{"compound": "cubic double perovskite strontium aluminum tantalate", "method": "r²SCAN", "theoretical bandgap [eV]": 4.09}
{"compound": "ordered In0.5Ga0.5S", "space_group": "R3m", "system": "nanosheet, 3-layer-thick film", "method": "HSE06@PBE", "theoretical bandgap [eV]": 1.93}
{"compound": "rock-salt strontium sulphide", "method": "DFT-LDA", "hole effective mass (harmonic mean over directions) [m₀]": 0.470}
{"compound": "niobium monophosphide(11-20) slab", "space_group": "P-6m2", "system": "d_slab = 8.2 Å", "method": "GGA-PBEsol", "vacuum work function [eV]": 4.08}
{"compound": "Sn2SiGeO8", "space_group": "P1", "method": "GGA-PBE", "atomic volume [Å^3/atom]": 18.8}
{"compound": "GeSnO4", "space_group": "P21/c", "system": "(001) surface, 10.3 Å film", "method": "GGA-PBEsol", "IP [eV]": 7.23}
{"compound": "In2Ga3AlAs5P", "space_group": "Cm", "method": "GGA-PBEsol", "hole effective mass (harmonic mean over directions) [m₀]": 0.093, "E_mix (ref. In2Ga3AlP6 and In2Ga3AlAs6, both Cm) [meV/atom]": 7.199}
{"compound": "HfTiSi4", "space_group": "C2/m", "method": "GGA-PBEsol", "average distance from Hf to its 10 nearest neighbors [angstrom]": 2.727}
{"compound": "MoSTe", "space_group": "P-3m1", "system": "nanosheet, 2-layer-thick film", "method": "PBE+D3(BJ)", "IP [eV]": 5.89}
{"compound": "Zn3CoO4", "space_group": "Pm", "system": "Al(Zn) center (site 3 of 3), sublattice concentration 1/12", "method": "GGA-PBE", "remark": "doubtful: it includes the strain energy of another functional's geometry", "substitution energy [eV]": -2.46}
{"compound": "calcium selenite", "space_group": "Pnma", "method": "PET-MAD-S 1.6+D3(BJ) (machine-learned potential)", "atomic volume [Å^3/atom]": 14.2}
{"compound": "Sb2STe2", "space_group": "R3m", "system": "nanosheet, 2-layer-thick film", "method": "PBE0@PBE", "remark": "doubtful", "IP [eV]": 6.07}